First-principles data

Within r2SCAN+rVV10, t-phase Hf<sub>0.5</sub>Zr<sub>0.5</sub>O<sub>2</sub> (P42/nmc) with 6.25% Y (cation-site basis) and 1.56% compensating O vacancies (O-site basis) (epitaxially strained to the (111) plane of the polar phase at +3% biaxial strain, in its own lowest-energy orientation, single Hf<sub>15</sub>Zr<sub>15</sub>Y<sub>2</sub>O<sub>63</sub> SQS) (remark: the tetragonal cell is distorted, and is tetragonal only on average) is found to have an effective coordination number around Y of 7.4, an average bond length of Y of 2.325 Å, an effective coordination number around Hf of 6.3, an average bond length of Hf of 2.126 Å, an effective coordination number around Zr of 6.4 and an average bond length of Zr of 2.148 Å. Al on Si's site next to interstitial H in α-quartz SiO2 (P3221) (charge +1, spin 1/2, about C1 symmetry, nucleus: Si with 4 O at 1.60 to 1.61 Å, 3.66 Å from the atom with the most spin) was studied in PBEsol on HSE06 geometries (remark: HSE06, which gave the structure, may spread the hole too far; the isotropic part lacks core polarization), where its Fermi-contact hyperfine coupling a for silicon-29 equals 9.21 MHz and its axial spin-dipolar term b of the ²⁹Si A-tensor (A∥ = a<sub>iso</sub> + 2b) equals -0.40 MHz. AlH(CH<sub>3</sub>)<sub>2</sub>Br adspecies on the Al termination of Al<sub>3</sub>Ti(110) was studied in rev-vdW-DF2 (remark: this method missed its lab check; some starts fell apart, so it may be short-lived), where its E<sub>f</sub> (vs. Al(s), HBr(g), CH<sub>4</sub>(g), H<sub>2</sub>(g)) equals -1.28 eV. Within PBEsol, lanthanum-doped Hf<sub>0.5</sub>Zr<sub>0.5</sub>O<sub>2</sub>, antipolar orthorhombic phase (Pbca), 6.25% of cation sites doped, 1.56% of oxygen sites vacant as compensation (cell and ions relaxed to zero stress, single Hf<sub>15</sub>Zr<sub>15</sub>La<sub>2</sub>O<sub>63</sub> SQS cell) (remark: not checked against measurements) is found to have an E − E_Pca2_1 of -7.1 meV per formula unit. the gas-phase dissociative ionization e⁻ + Al(tBu)2 → Al(tBu)⁺ + tBu + 2 e⁻ was studied in PBE0-D3(BJ)//ωB97X-D3(BJ) (remark: not checked against measurements), where its thermochemical onset at 0 K equals 8.17 eV. Within HSE06 on r2SCAN geometries, an O atom (bonded to 3 In and 1 Zn; 3.29 Å from the defect) at an O vacancy (charge 0; the missing O was bonded to 2 In and 2 Zn; nearest metals In at 1.8 Å, Zn at 2.0 Å, Zn at 2.1 Å, In at 2.4 Å and Zn at 3.2 Å) in amorphous indium gallium zinc oxide with an atomic ratio of In:Ga:Zn = 3:1:1 (remark: such values missed their lab check; a learned potential made the glass) is found to have a ¹⁷O quadrupole coupling constant (C_Q) of -2.40 MHz. Within HSE06, an As<sub>O</sub> center in monoclinic Ga<sub>2</sub>O<sub>3</sub> (most stable configuration of each charge state) (remark: not checked against measurements) is found to have a ΔE<sub>form</sub> at ε<sub>vol</sub> = -1.5% (hydrostatic), q = -1, E<sub>F</sub> at VBM of 321 meV, a ΔE<sub>form</sub> at ε<sub>vol</sub> = +1.5% (hydrostatic), q = -1, E<sub>F</sub> at VBM of -314 meV, a change in defect formation energy at -2% biaxial strain in the (001) plane for charge state -1, with the Fermi level at the VBM of 348 meV, a change in defect formation energy at +2% biaxial strain in the (001) plane for charge state -1, with the Fermi level at the VBM of -466 meV, a change in defect formation energy at -1% strain under uniaxial stress along [100], charge state -1, Fermi level at the VBM of 16 meV and a change in defect formation energy at +1% strain under uniaxial stress along [100], charge state -1, Fermi level at the VBM of -18 meV. The (Fe<sub>i</sub> + H<sub>i</sub>) complex in Si-I (net magnetization 2 μB (q = +1), 3 μB (q = 0), metastable geometry for q = 0) was studied in HISS (remark: one vibration describes it poorly; from an extrapolated curve; such barriers missed their lab check, and real ones can be far lower), where its electron capture barrier E<sub>b</sub> (classical, CCD, initial charge state q = +1) equals 0.02 eV.